First-principles data

Crystal & Space group & System & Functional & Result & experimental value \\
\hline
TaRh3Si & P2/m, monoclinic & - & DFT (r2SCAN) & theoretical density 12.18 g cm⁻³; decomposition energy (negative if stable) 77 meV per atom; cohesive energy of the solid 6.48 eV/atom; density of states at the Fermi energy 0.40 per eV per atom & - \\
Ti3Mn4AlH & Pmmm, orthorhombic & - & DFT-PBEsol & theoretical density 6.22 g cm⁻³; decomposition energy (negative if stable) 98 meV per atom; density of states at the Fermi energy 0.78 per eV per atom & - \\
Li6TiSi & P4/mbm, tetragonal & - & DFT (r2SCAN) & theoretical density 1.25 g cm⁻³; decomposition energy (negative if stable) 82 meV per atom; cohesive energy of the solid 2.49 eV/atom; density of states at the Fermi energy 0.51 per eV per atom & - \\
NaLaCu2O4 & I4/mmm, tetragonal & - & r²SCAN+U & theoretical density 5.96 g cm⁻³; decomposition energy (negative if stable) 31 meV per atom & - \\
MgCr(CO3)2 & P-1, triclinic & - & r²SCAN+U+rVV10 & theoretical density 2.69 g cm⁻³; decomposition energy (negative if stable) 154 meV per atom & - \\
Mo3BN6 & Cmc2_1, orthorhombic & NSP calculation & DFT (r2SCAN) & theoretical density 6.10 g cm⁻³; cohesive energy of the solid 5.37 eV/atom; density of states at the Fermi energy 0.50 per eV per atom & - \\
SRO & Pnma, orthorhombic & - & DFT (r2SCAN) & theoretical density 6.48 g cm⁻³; decomposition energy (negative if stable) -19 meV per atom; cohesive energy of the solid 5.37 eV/atom; density of states at the Fermi energy 0.24 per eV per atom & density 6.484 g/cm³ (orthorhombic) \\
Au5SbS4 & Pbcm, orthorhombic & - & r²SCAN+rVV10 & theoretical density 8.62 g cm⁻³; decomposition energy (negative if stable) 45 meV per atom; cohesive energy of the solid 3.50 eV/atom & - \\
silver thiogallate & P2/m, monoclinic & - & DFT (r2SCAN) & theoretical density 4.57 g cm⁻³; decomposition energy (negative if stable) 142 meV per atom; cohesive energy of the solid 3.40 eV/atom & AgGaS2 (I-42d): density 4.702 g/cm³ (298 K) \\
iron(III) tantalate & I4_1md, tetragonal & - & r²SCAN+U & theoretical density 7.47 g cm⁻³; decomposition energy (negative if stable) 19 meV per atom & - \\
Ti4MoGe3 & I4/mcm, tetragonal & - & DFT (r2SCAN) & theoretical density 6.69 g cm⁻³; decomposition energy (negative if stable) -2 meV per atom; cohesive energy of the solid 5.16 eV/atom; density of states at the Fermi energy 0.50 per eV per atom & - \\
PdTiS2 & P2_1/m, monoclinic & - & r²SCAN+rVV10 & theoretical density 5.21 g cm⁻³; decomposition energy (negative if stable) 83 meV per atom; cohesive energy of the solid 4.97 eV/atom; density of states at the Fermi energy 0.12 per eV per atom & - \\
Na3Os3Mo5O24 & R3 & - & r²SCAN+U & theoretical density 5.79 g cm⁻³; decomposition energy (negative if stable) 43 meV per atom; density of states at the Fermi energy 0.17 per eV per atom & - \\
Mn3Fe2Pt3 & R-3m, rhombohedral & - & DFT (r2SCAN) & theoretical density 12.44 g cm⁻³; decomposition energy (negative if stable) 308 meV per atom; cohesive energy of the solid 4.77 eV/atom; density of states at the Fermi energy 0.67 per eV per atom & - \\
KF & Amm2 & - & DFT (r2SCAN) & theoretical density 1.66 g cm⁻³; cohesive energy of the solid 3.56 eV/atom & KF (Fm-3m): cohesive energy 731 kJ/mol (heats of formation); KF (cubic, Fm-3m): density 2.48 g/cm³ (298 K) \\
AlTi3N5 & P3m1, trigonal & - & DFT (r2SCAN) & theoretical density 4.16 g cm⁻³; decomposition energy (negative if stable) 70 meV per atom; cohesive energy of the solid 6.24 eV/atom; density of states at the Fermi energy 0.26 per eV per atom & - \\
InThMo2N5 & P2_1/m, monoclinic & - & DFT (r2SCAN) & theoretical density 7.29 g cm⁻³; decomposition energy (negative if stable) 83 meV per atom; cohesive energy of the solid 5.62 eV/atom; density of states at the Fermi energy 0.20 per eV per atom & - \\
La2CuNiO5 & C2/m & - & r²SCAN+U & theoretical density 6.81 g cm⁻³ & - \\
PtGeO3 & R-3 & - & DFT (r2SCAN) & theoretical density 5.73 g cm⁻³; decomposition energy (negative if stable) 190 meV per atom; cohesive energy of the solid 4.72 eV/atom & - \\
Zn2SnAs2Po & P3m1, trigonal & - & r²SCAN+rVV10 & theoretical density 6.26 g cm⁻³; decomposition energy (negative if stable) 50 meV per atom; cohesive energy of the solid 2.77 eV/atom; density of states at the Fermi energy 0.06 per eV per atom & - \\
Na6P4O10·4H2O & P-1, triclinic & - & r²SCAN+rVV10 & theoretical density 2.33 g cm⁻³; decomposition energy (negative if stable) 72 meV per atom; cohesive energy of the solid 4.28 eV/atom & - \\
ZnNiCoScO5 & P3m1, trigonal & - & r²SCAN+U & theoretical density 5.31 g cm⁻³; decomposition energy (negative if stable) 160 meV per atom & - \\
Zn3Sc2N4 & P6_3/mmc, hexagonal & - & DFT (r2SCAN) & theoretical density 5.55 g cm⁻³; decomposition energy (negative if stable) 0 meV per atom; cohesive energy of the solid 4.50 eV/atom & - \\
Cs5Ge2TeS6 & C2/m, monoclinic & - & DFT (r2SCAN) & theoretical density 3.43 g cm⁻³; decomposition energy (negative if stable) 28 meV per atom; cohesive energy of the solid 3.34 eV/atom & - \\